We ran rev-vdW-DF2 on the reaction Ta(NH)Br3* → Ta(NH)Br2* + Br* on N-terminated ε-TaN(10-11) and found that its Ta-Br separation at the saddle point for the dissociating bond is 3.09 Å, its rigid-slab imaginary frequency at the first-order saddle point, given as a positive number is 39 cm-1, its Bader charge on the adsorbate in the transition state (net) is -0.91 e and its ZPE correction to E_a,fwd is -0.01 eV. We ran hybrid DFT (HSE06) on Ta_{i} in o-HfO2 (space group Pca21, #29) (μ_i = μ_i(pure element) for every species) (remark: a lower state may be missing; a hybrid suits this metal reservoir poorly; not checked against measurements) and found that its formation energy (E_F = E_g/2) is 4.73 eV, its stable charge state q at midgap E_F is 4 e, its charge-state +4 formation energy (E_F at the VB maximum) is -7.41 eV, its charge-state +3 formation energy (E_F at the VB maximum) is -4.28 eV, its charge-state +2 formation energy (E_F at the VB maximum) is -0.77 eV and its charge-state +1 formation energy (E_F at the VB maximum) is 2.84 eV. When an O atom (bonded to 3 Ga; 3.81 Å from the defect) (the lower in coupling of 2 such) at interstitial H (charge +1; as a hydroxyl; nearest metals Ga at 2.3 Å, Ga at 2.4 Å, Ga at 2.5 Å, Ga at 2.7 Å and Ga at 3.1 Å) in amorphous Ga2O3 is calculated with DFT (r2SCAN) (remark: such values missed their lab check; a learned potential made the glass), the ¹⁷O quadrupole coupling C_Q (eQV_zz/h) is -3.70 MHz and the η (EFG) is 0.71. When the fourth intermediate in the aqueous cleavage of the Si-N bond of Si(NHSiH3)2F-NHSiH3 (a cluster model of silicon nitride) by water (helped by H2PO4⁻) (3 further explicit waters, etchant at 1 mol/L, associative path; at this point: adduct) is calculated with ωB97M-V/SMD//B3LYP-D4, the Si(central)–N(leaving) Wiberg index is 0.43, the intrinsic atomic orbital partial charge on the central silicon atom is 1.79 e, the net atomic charge of the leaving N from IAO population analysis is -0.94 e and the Si-O WBO (newly formed bond) is 0.66. We ran PBE0-D3(BJ)//ωB97X-D3(BJ) on the appearance of I⁺ from gaseous TeI4 under electron impact (co-products: TeI3 + 2 e⁻) (remark: not checked against measurements) and found that its minimum energy thermochemically required for the reaction at 0 K is 11.51 eV. We ran RPBE on r2SCAN geometries on one impact of a neutral 15 eV Ar atom on clean Si(100)-p(2×2) with buckled dimers (normal incidence, aimed 0.1 Å from the topmost Si atom, impact parameters 0.10 Å to top-layer Si and 1.82 Å to Si lying 1.4 Å below the top, slab temperature 0 K) (remark: not checked against measurements; one trajectory, not a mean; too near zero to tell its sign) and found that its net impact-induced energy change after slab relaxation, counting departed species at rest and taking the unimpacted slab plus free projectile as zero is 0.74 eV. We ran PW6B95-D3(BJ)//ωB97X-D3(BJ) on the vapor-phase ligand metathesis of Rh(CH2CHCH2)3 with AlCl3 giving Rh(CH2CHCH2)2Cl and Al(CH2CHCH2)Cl2 (remark: not checked against measurements) and found that its ΔH of reaction at 298 K is 87.4 kJ/mol. We ran rev-vdW-DF2 on c-[C(CCH)CHCH(O)CHCHCH]* + O* → c-[C(CC)CHCH(O)CHCHCH]* + OH* on Mo(111) (remark: this method missed its lab check) and found that its E_a relative to separately adsorbed reactants is 1.08 eV. We ran RPBE-D3//r2SCAN+rVV10 on adsorbed NF3 on amorphous SiO2 at an OH coverage of 4.1 groups per nm² (coverage 0.69 per nm², reacted: split into NOF (with O from the surface, unbound) and 2 × F (on Si), 2 F-N bonds opened) (remark: the same calculation in r2SCAN+rVV10 missed its lab check; one small patch, and a learned potential made the glass; the surface is metastable, as it has a lower form; other products may be lower) and found that its E_ads for reactive adsorption from the gas phase (negative if exothermic) is -4.50 eV. When the reaction SiH2Cl2* → SiHCl2* + H* on Si-terminated NbSi2(10-12) is calculated with harmonic transition-state theory on optB88-vdW//rev-vdW-DF2 (remark: the same calculation in rev-vdW-DF2 missed its lab check on barriers), the decadic logarithm of the forward rate coefficient in s⁻¹ at 200 °C is 13.0, the decadic logarithm of the forward rate coefficient in s⁻¹ at 300 °C is 13.1, the decadic logarithm of the forward rate coefficient in s⁻¹ at 400 °C is 13.1, the log10 of the backward rate constant in site⁻¹ s⁻¹ at 300 °C and unit coverages is 8.6 and the log10 of the probability of reaction per surface impingement from the gas at 300 °C is 0.0. When a B_{Si}-H_{i} pair in 4H-SiC (space group P63mc, #186) (4H polytype, charge -1, spin 1/2, on the hexagonal site of Si, about C3v symmetry, nucleus: Si with 4 C at 1.88 to 1.89 Å, 4.77 Å from the atom with the most spin, mean of 3 alike) is calculated with hybrid DFT (HSE06) (remark: the isotropic part lacks core polarization), the isotropic ²⁹Si hyperfine parameter A_iso is -9.88 MHz and the axial spin-dipolar term b of the ²⁹Si A-tensor (A∥ = a_iso + 2b) is 0.10 MHz. When Ti3 cluster on Cu(100) (lowest-energy structure found, unreacted with the surface) is calculated with RPBE (remark: the same calculation in r2SCAN+rVV10 missed its lab check), the energy released per atom when isolated adatoms aggregate into the cluster (positive if exothermic) is 0.69 eV, the energy to remove one atom from the cluster as an isolated adatom is 1.20 eV, the energy per atom above the bulk-metal reference is 1.04 eV and the average binding energy per atom of the supported cluster, free-atom reference (positive = bound) is 3.77 eV. We ran r2SCAN-D4//ωB97X-D3(BJ) (ωB97X-V for some structures) on a reaction intermediate of WOCl4 + AlH(CH3)2 → WH(O)Cl3 + Al(CH3)2Cl (ligand exchange, gas phase) (singlet, with both the reactant and the product bonds) (remark: not checked against measurements) and found that its H_rel (298 K, separated reactants as zero) is -99.0 kJ/mol. When the reaction Si* + F* + SiI4(g) → SiI* + SiFI3(g) at a top Si atom (originally bonded to 3 N and 1 F) on F/NH-terminated β-Si3N4(0001) (6.0 F/nm², 6.0 NH/nm²) (cell area 1.50 nm²) is calculated with rev-vdW-DF2//r2SCAN+rVV10 (remark: not checked against measurements), the reaction energy ΔE for taking up the ligand is 0.30 eV. We ran RPBE on r2SCAN geometries on Cu diffusing by the vacancy mechanism in V2N (space group P-31m, #162) (V-site substitutional–vacancy pair, vacancy also on the V site) (remark: the same calculation in r2SCAN missed its lab check) and found that its extrinsic diffusion activation energy (fixed vacancy concentration) is 2.36 eV. When an O atom (neighbours Ga at 1.81 Å (which has 4 O), Ga at 1.82 Å (4 O); 3.42 Å from the defect) at an O vacancy holding one H (charge -1; as H on metal; the missing O was bonded to 1 In, 1 Ga and 1 Zn; nearest metals Zn at 1.5 Å, Ga at 1.6 Å, In at 2.4 Å, Ga at 3.1 Å and Zn at 3.3 Å) in a-InGaZnO (In:Ga:Zn = 1:3:2) is calculated with r2SCAN ΔSCF (remark: not checked against measurements; a learned potential made the glass; the structure isn't a minimum in HSE06; metals trap two of the electrons, and in HSE06 such forms are almost never as stable as charge +1; without the cell's charged background, about 0.2 eV higher per unit of positive charge), the O 1s core-level shift (CLS) from the mean O binding energy in the pristine film is -0.66 eV. We ran DD-RSH-CAM on Na_{i} in c-BN (remark: the carriers may be the host's own; a lower state may be missing; a further charge may be stable; this method missed its lab check) and found that its upper limit of the stable charge-state range is 1 e and its q_min (lowest stable charge state) is 0.00 e. We ran RPBE//rev-vdW-DF2 on N-N bond scission in adsorbed N2 to give 2 N* on Rh(111) precovered by 9.9 O nm⁻² (A = 1.01 nm²) (remark: not checked against measurements; the layer rearranges into a higher form than its reference, and a lower one may exist; the search may have missed a lower arrangement of the layer) and found that its ΔE_rxn (species adsorbed separately) is 3.09 eV. When an In atom (bonded to 5 O; 3.09 Å from the defect) at interstitial H (charge -1; as a hydroxyl; nearest metals In at 2.5 Å, In at 2.7 Å, Zn at 2.8 Å, In at 2.8 Å and In at 3.1 Å) in InGaZnO4 (amorphous, low density, 5.24 g/cm³) is calculated with DFT (r2SCAN) (remark: not checked against measurements; a learned potential made the glass; metals trap two of the electrons, and in HSE06 such forms are almost never as stable as charge +1; includes a lasting rearrangement of the glass; without the cell's charged background, about 0.2 eV higher per unit of positive charge; with the core hole its sign may differ), the ΔE_B(In 1s, initial state) with respect to the pristine-film In average is 0.65 eV and the initial-state In 1s core-level binding energy shift relative to the same atom in the defect-free structure is 0.07 eV. When the gas-phase dissociative ionization e⁻ + GaMe2(hfac) → GaMe(hfac) + CH3⁺ + 2 e⁻ (hfac: hexafluoroacetylacetonato) is calculated with r2SCAN-D4//ωB97X-D3(BJ) (remark: not checked against measurements), the minimum energy thermochemically required for the reaction at 0 K is 12.91 eV. We ran DFT (r2SCAN) on P63mc GaN containing 1.2×10²¹ cm⁻³ of Sn_Ga substitutional defects (2.78% of Ga sites) (periodic dopants in the neutral charge state, lattice vectors of the r2SCAN-relaxed undoped host, spin-orbit effects omitted) (remark: the same calculation in HSE06 missed its lab check) and found that its free-carrier optical mass for light polarised along c (rigid-band host, equal electron concentration) is 0.429 m0 and its basal-plane (⊥ c) electron conductivity mass of the pristine host under equivalent rigid-band n-type doping is 0.482 m0. We ran RPBE//rev-vdW-DF2 on an adlayer of Me-amd on Al/Rh-terminated RhAl(110) (1.77 nm² cell, Me-amd: N,N'-dimethylacetamidinate) (remark: not checked against measurements) and found that its adsorbate formation energy, averaged over all adsorbates at 4.0/nm², with respect to CH4(g), NH3(g) and H2(g) is 6.32 eV. We ran rev-vdW-DF2 on a bilayer of α-In2Se3-type In2S3 (fourfold side up) on α-In2Se3-type In2S3 (fourfold side down) sliding from AbBcA BcAaB to AbBcA CaBbC stacking (stacking sequence read from the bottom up, capital letters denote anions) (remark: not checked against measurements) and found that its lattice constant (fixed at the monolayer value) is 3.891 Å. When the reaction aniline → NHPh* + H* (by N-H scission) on a-Al2O3 with a surface OH coverage of 7.2 per nm² (surface cell area 1.11 nm², p = 10 Pa) is calculated with transition-state theory on ωB97M-V//r2SCAN+rVV10 (remark: r2SCAN+rVV10 missed its lab check on sticking probabilities; one patch of a glass that a learned potential made; other bonds change too; the slab has a lower form; with estimated vibrations), the log10 of the first-order rate constant for reaction of the adsorbed species, in s⁻¹, at 250 °C is -0.4.